DFT results

1. monoclinic zirconium(IV) oxide (P21/c), Zr-site Co (Co_Zr), charge +2, spin 5/2, about C1 symmetry, nucleus: O with 1 Co at 2.18 Å and 2 Zr at 2.25 to 2.30 Å, 2.18 Å from the atom with the most spin: PBEsol on HSE06 geometries (remark: a lower, rearranged state exists; the ground state is unsure; another electronic state than HSE06's) a_iso(¹⁷O) -15.3 MHz, ¹⁷O anisotropic HFCC A_aniso (A∥ = A_iso + 2A_aniso) -11.4 MHz, ¹⁷O quadrupolar coupling constant CQ -5.28 MHz, spin-up minus spin-down electron count in the atom's Voronoi cell 0.759 electrons
2. 4H-carborundum, pair made of Si-site Mg and a Si antisite on the C site (Mg_Si–Si_C), 4H polytype, charge +1, spin 1/2, on the hexagonal site of Si and the quasi-cubic site of C, about Cs symmetry, nucleus: Si with 3 C at 1.87 to 1.90 Å and 1 Si at 2.30 Å, 2.3 Å from the atom with the most spin: HSE06 (remark: this charge is never the stable one) spin-up minus spin-down electron count in the atom's Voronoi cell 0.008 electrons, atomic s spin population ρs (PAW sphere) -0.001 electrons, spin-up minus spin-down p occupation in the atom's PAW sphere -0.003 electrons, Nd↑ − Nd↓ in the atom's PAW sphere 0.003 electrons